Within r2SCANh, zinc-blende AlP (space group F-43m) (+0.5% biaxial strain in the (110) plane) is found to have a V/N of 20.5 Å^3/atom.